Calculated properties

formula & space group & system & theory & remark & volume per atom [A^3/atom] \\
\hline
Kr & Fm-3m & - & r²SCAN+rVV10 & - & 43.1 \\
W₂MoSe₄Te₂ & P3m1, trigonal & biaxially strained by +0.75% in the (0001) plane & r²SCAN+D3(BJ) & - & 23.0 \\
FeBiO₄ & I4₁/a, tetragonal & - & DFT-PBEsol & - & 12.3 \\
NiAgCu6 & P2/m & - & SevenNet-0 (machine-learned potential) & - & 12.5 \\
Y₄CoNi₃Sn₂ & Cm, monoclinic & biaxially strained by -0.5% in the (010) plane & DFT-PBEsol & - & 19.5 \\
C₆N₄ & P2₁/c, monoclinic & - & PET-OMat-S+D3(BJ) (machine-learned potential) & - & 15.7 \\
Ir₇Hg & Fm-3m, cubic & - & SG4 & - & 14.7 \\
ordered CdSe₀.₅Te₀.₅ & P3m1, trigonal & - & DFT (r2SCAN) & - & 32.0 \\
SrCrO₂ & P4/mmm, tetragonal & biaxially strained by +1% in the (100) plane & DFT-PBEsol & - & 13.2 \\
MnCo₂Ni & I-4m2, tetragonal & - & DFT (r2SCAN) & doubtful & 11.5 \\
MgCdHg₄S₆ & Cm, monoclinic & uniaxial strain ε = +1.6% along [100] & hybrid DFT (HSE06) & - & 25.5 \\
BaSrZr₂O₆ & Amm2, orthorhombic & biaxially strained by +1% in the (100) plane & SevenNet-0+D3(BJ) (machine-learned potential) & - & 15.1 \\